Calculated properties

| formula | system | functional | ΔHf [eV per atom] |
|---|---|---|---|
| ordered Sb2Se2.5S0.5 | 2D sheet | PET-OMAD-S (machine-learned potential) | -0.22 |